When ReBe₂ in P6₃/mmc (J ⟂ [-12-10] within the (10-11) surface plane, single crystal, Fuchs-Sondheimer-type diffuse surfaces with p = 0) is calculated with r2SCAN + a Boltzmann size-effect model (remark: not checked against measurements; its bulk resistivity comes from a calculation that missed its lab check), the thin-film resistivity at 295 K (5 nm thick) is 20.8 μΩ cm, the thin-film resistivity at 295 K (10 nm thick) is 16.9 μΩ cm and the thin-film resistivity at 295 K (20 nm thick) is 14.8 μΩ cm.
When HfRh3 in Pm-3m ((110) top surface, current along [001], single crystal with fully diffuse surfaces) is calculated with r2SCAN + a Boltzmann size-effect model (remark: not checked against measurements; its bulk resistivity comes from a calculation that missed its lab check), the thin-film resistivity at 295 K (5 nm thick) is 17.5 μΩ cm, the thin-film resistivity at 295 K (10 nm thick) is 14.4 μΩ cm and the thin-film resistivity at 295 K (20 nm thick) is 12.8 μΩ cm.
We ran r2SCAN + a Boltzmann size-effect model on Au₂InGa₂ in P6₃/mmc ((11-20) single crystal, transport along [1-100], fully diffuse surface scattering (p = 0)) (remark: not checked against measurements; its bulk resistivity comes from a calculation that missed its lab check) and found that its thin-film resistivity at 295 K (5 nm thick) is 20.4 μΩ cm, its thin-film resistivity at 295 K (10 nm thick) is 15.1 μΩ cm and its thin-film resistivity at 295 K (20 nm thick) is 12.2 μΩ cm.
We ran r2SCAN + SOC + a Boltzmann size-effect model on Rh₂As in Fm-3m (no grain boundaries, completely diffuse surface scattering, orientation average) (remark: not checked against measurements; its bulk resistivity comes from a calculation that missed its lab check) and found that its thin-film resistivity at 295 K (5 nm thick) is 13.4 μΩ cm, its thin-film resistivity at 295 K (10 nm thick) is 9.29 μΩ cm, its thin-film resistivity at 295 K (20 nm thick) is 6.98 μΩ cm and its thin-film resistivity at 295 K (50 nm thick) is 5.48 μΩ cm.